Computed values

Within DD-r2SCANH+SOC, Ga$_7$NAs$_6$ (space group I-4m2) is found to have a theoretical band gap of 0.81 eV.
Nb$_3$Mo$_3$SnGe (space group R3) was studied in HSE06, where its theoretical band gap equals 0.00 eV.